Formula; Symmetry; Case; Method; Remark; Calculated bandgap energy [eV]
Cd2SSe; P-6m2; -1.2% biaxial strain in the (0001) plane; PBEsol; doubtful: the gap is so narrow that the bands may be crossed or inverted; 0.07